DFT results

r2SCAN+rVV10 run on freestanding (001)-oriented tetragonal ZrO2 (P42/nmc) thin film with a thickness of 6 cation layers, indexed on a 3.6 × 3.6 × 5.2 Å cell, 2×1 cell, bare (remark: not checked against measurements; the k-mesh can miss a band edge) finished: mean ionization potential (IP) of the top and bottom surfaces = 7.60 eV, E_ea averaged over the two sides = 3.69 eV, calculated VBM–CBM gap (counting any surface states) = 3.92 eV
PBEsol on HSE06 geometries run on diamond cubic Si [Fd-3m], C on Si's site next to Sb on Si's site, charge 0, spin 1/2, about C3v symmetry, nucleus: Si with 4 Si at 2.35 to 2.37 Å, 5.63 Å from the atom with the most spin, mean of 3 alike (remark: the isotropic part lacks core polarization) finished: ²⁹Si isotropic hf coupling (A_xx + A_yy + A_zz)/3 = -25.0 MHz, axial component b of the ²⁹Si hyperfine tensor (A∥ = a + 2b) = -0.67 MHz
HSE06 hybrid DFT run on 2H-MoTe2 [P63/mmc], Si on Mo's site finished: d_NN(Si–Te) at q = +1 = 2.59 Å, displacement of Si from the lattice site in charge state +1 = 1.17 Å, d_NN(Si–Te) at q = 0 = 2.60 Å, displacement of Si from the lattice site in charge state 0 = 1.00 Å, d_NN(Si–Te) at q = -1 = 2.59 Å, displacement of Si from the lattice site in charge state -1 = 0.93 Å
PBEsol (partly with r2SCAN force constants) + T-matrix and Boltzmann transport run on β-Ga2O3 [C2/m], Se on O's site, threefold (two octahedral Ga neighbors) O site, neutral, 1e20 defects/cm³ (remark: the same calculation in r2SCAN missed its lab check; the longest shear waves are probably too slow) finished: average phonon-defect scattering rate at 1 THz due to the mass difference only = 0.078 ns⁻¹
scalar-relativistic LDA run on isolated neutral Ne–Hf atom pair, lowest electronic state found, relative to the separate atoms (remark: not checked against measurements) finished: two-body interaction energy at 0.25 Å separation = 6881.0 eV, two-body interaction energy at 0.3 Å separation = 4432.6 eV, two-body interaction energy at 0.35 Å separation = 2934.6 eV, two-body interaction energy at 0.4 Å separation = 2016.3 eV, two-body interaction energy at 0.45 Å separation = 1431.9 eV, two-body interaction energy at 0.5 Å separation = 1039.9 eV
r2SCAN meta-GGA run on interstitial C at the coincidence interface of Pnma NiSi(010) with Ta-terminated WC-type TaN(0001), one solute atom per 1.42 nm², matched at 5:19 surface cells, rotated by 7.4°, TaN strained by 3.5% and -3% (remark: this method missed its lab check; an idealized interface, with no sites tried inside the TaN; the host has moments that may be an artifact; the conductor would break within itself first) finished: ΔW_sep per solute atom (Rice-Wang), solute on the NiSi fracture surface, negative for embrittlement = 0.04 eV, W_sep(segregated) − W_sep(clean) per unit area, solute on the NiSi fracture surface = 0.00 J m-2
ωB97M-V/SMD//B3LYP-D4 run on hydrolysis in liquid water of the Si–C linkage of a Si(OH)F2-CH3 cluster representing a low-dielectric-constant organosilicate, 3 further explicit waters, in pure water, associative path (remark: this method missed its lab check) finished: gas-phase ΔE_el part of the activation Gibbs energy at 25 °C = 174.7 kJ mol⁻¹, implicit solvation contribution to the free energy barrier at 25 °C = -55.8 kJ mol⁻¹, zero-point energy contribution to the Gibbs free energy of activation at 25 °C = 0.0 kJ mol⁻¹, thermal correction to ΔH‡ at 25 °C (ZPE not included) = -2.7 kJ mol⁻¹, entropic barrier −TΔS‡ at 25 °C = 48.4 kJ mol⁻¹
LAK on r2SCAN geometries run on reduced-density amorphous InGaZnO4 (ρ = 5.53 g cm⁻³), O atom (bonded to 2 In and 1 Ga; 3.62 Å from the defect) at interstitial H (charge +1; as a hydroxyl; nearest metals Zn at 2.4 Å, In at 2.6 Å, In at 2.7 Å, Ga at 2.9 Å and In at 3.4 Å) (remark: such values missed their lab check; a learned potential made the glass; includes a lasting rearrangement of the glass) finished: ¹⁷O QCC (C_Q) = 4.68 MHz
RPBE//rev-vdW-DF2 run on CH3C(C)C(C)CH* + O* → CH2C(C)C(C)CH* + OH* step on the (10-11) surface of Ru (remark: not checked against measurements) finished: ΔE_rxn (species adsorbed separately) = 0.56 eV
r2SCAN+rVV10 run on H-passivated Ge(100)-(2×1), each dimer atom bonded to one H, reaction Ge-H* + SiCl4 → Ge-SiCl3* + HCl (ligand exchange on a hydrogen-ended surface), 1.28 nm² cell (remark: not checked against measurements) finished: barrier height referenced to the adsorbed state = 1.80 eV, E_TS relative to separated reactants = 1.47 eV, E_b,rev referenced to the adsorbed products = 1.36 eV, energetic span of the reaction path, desorption included (largest rise from any state to a later one) = 1.80 eV
PBE0-D3(BJ)//ωB97X-D3(BJ) run on gaseous ScCl, name: scandium monochloride (remark: a ground state's spin is unsure) finished: electronic energy difference (triplet minus singlet) = -0.09 eV
r2SCAN meta-GGA run on beta-silicon nitride [P63/m], Se atom occupying a N lattice site, in its lowest form at each charge (remark: not checked against measurements) finished: minimum eigenvalue of the elastic dipole tensor P(q = +1), electron chemical potential at the VBM (positive for a defect that expands the host) = 9.0 eV, middle principal elastic dipole moment at charge +1, Fermi level at VBM (sign convention: positive expands the crystal) = 20.4 eV, P_max(q = +1, E_F = E_VBM), largest eigenvalue of the elastic dipole tensor (positive = expansion) = 26.6 eV
r2SCAN meta-GGA run on tetragonal (P42/nmc) ZrO2 with Be on 3.12% of the cation sites and compensating vacancies on 1.56% of the O sites, clamped to the polar phase's (001) plane at 0% biaxial strain, in its own lowest orientation, one quasi-random Zr31BeO63 cell (remark: not checked against measurements; the tetragonal cell is distorted, and is tetragonal only on average) finished: mean optical dielectric constant = 4.91
r2SCAN meta-GGA run on amorphous oxide with a metal composition of In:Ga:Zn = 2:1:1, In atom (bonded to 6 O; 3.96 Å from the defect) at an O vacancy holding one H (charge -1; as H on metal; the missing O was bonded to 2 In and 1 Ga; nearest metals In at 1.9 Å, Ga at 2.1 Å, In at 2.3 Å, Zn at 2.7 Å and Zn at 3.2 Å) (remark: not checked against measurements; a learned potential made the glass; it may ionize in a larger cell; metals trap two of the electrons, and in HSE06 such forms are almost never as stable as charge +1; without the cell's charged background, about 0.2 eV higher per unit of positive charge; with the core hole its sign may differ) finished: initial-state chemical shift of the In 1s binding energy from its mean in the defect-free film = -0.90 eV, initial-state contribution to the In 1s binding energy shift, referenced to the same atom with no defect present = -0.03 eV
B3LYP-D4/C-PCM run on first transition state in the aqueous oxidation of the Si-Si bond of Si(SiH3)F2-SiH3 (a cluster model of silicon) by Cl2, 3 further explicit waters, etchant at 1 mol/L, multistep oxidation; at this point: Si-O forms and H transfer finished: Si(central)–Si(leaving) bond length = 2.378 Å, imaginary frequency (absolute value) = 55 cm^-1, bond-forming Si–O distance = 1.956 Å, angle between the forming bond and the leaving-group bond = 156 degrees
r2SCAN-D4//ωB97X-D3(BJ) run on vapor-phase MgCl(SH) splitting into neutral MgCl and SH fragments (remark: not checked against measurements) finished: BDE(0 K) = 3.42 eV
rev-vdW-DF2 run on the reaction Al(CH3)3* → Al(CH3)2* + CH3* on Al/Sc-terminated Al3Sc(111) precovered with 8.6 Cl per nm², 1.16 nm² cell (remark: this method missed its lab check on clean surfaces' barriers) finished: barrier height from the adsorbed reactant to the transition state = 1.10 eV, apparent activation energy relative to the gas-phase reactant = 0.56 eV
DLPNO-CCSD(T)/CBS//B3LYP-D4 plus ωB97M-V/SMD solvation run on HF2⁻ attack on the H-rich nitride or polysilazane model cluster SiH(NH2)2-NHSiH3 in water with rupture of the Si–N bond, 3 further explicit waters, etchant at 1 mol/L, associative path (remark: this method missed its lab check; the change with temperature is unreliable; probably overstates the barrier, as another protonated group would leave first; ωB97M-V's Si-N barriers are far below those from measured etch rates) finished: log10 of the Eyring rate constant per bond (s⁻¹) at 80 °C and 1 M etchant = 2.3
HSE06 hybrid DFT run on wurtzite GaN with Mg on 2.08% of the cation sites and O on 2.08% of the anion sites, stress-free, one quasi-random Ga47MgN47O cell (remark: not checked against measurements) finished: lattice parameter a = 3.188 Å, lattice constant c = 5.179 Å
PBE0-D3(BJ) run on the gas-phase reaction SeMe(NMe2) → SeMe + NMe2 finished: length of the Se-N bond to the dissociating ligand before dissociation = 1.839 Å, total bond order to the leaving ligand (Wiberg-Mayer analysis) = 0.95, relaxed force constant of the cleaved bond, before cleavage = 282 N/m, Bader charge of the leaving ligand in the reactant = -0.34 e, electronic dissociation energy to unrelaxed fragments = 221 kJ mol⁻¹
r2SCAN meta-GGA run on Y on Hf's site in a stack of monoclinic HfO2(001) between Ti3AlC(001) electrodes, 2.9 Å from the electrode's outer plane at interface 1, at a site bonded to 6 O, 7.5×10¹³ per cm² (remark: one site in one model; only its sign was checked against measurements) finished: ΔSBH for electrons (positive = increase in effective work function) = 0.15 eV
CCSD(T)//ωB97X-D3(BJ) run on the gas-phase dissociative ionization e⁻ + AlCl(OEt) → Al(OEt)⁺ + Cl + 2 e⁻ (remark: not checked against measurements) finished: 0 K thermochemical limit for the reaction = 11.59 eV
RPBE ΔSCF on r2SCAN+rVV10 geometries run on bare C54-TiSi2(001), surface Ti atom (bonded to H and 7 Si, and to N and Si of the adsorbate; 0.1 Å above the adsorbate-free surface's top heavy atom) beside reacted trisilylamine (split into H8NSi3 (on Si and Ti) and H (on Si and Ti)), coverage 0.64 per nm² (remark: its lab check passed, but had no case like this; the thin slab distorts; the surface is metastable, as it has a lower form; its calibration, in a metal, may not carry over; other products may be lower) finished: Ti 2p3/2 binding energy (referenced to the Fermi level, calibrated to one measured line) = 453.98 eV
rev-vdW-DF2 run on decomposition of surface-bound CHOH to surface-bound CH and OH on silicon-terminated CoSi2(111) (remark: not checked against measurements) finished: ΔE_rxn (species adsorbed separately) = -0.37 eV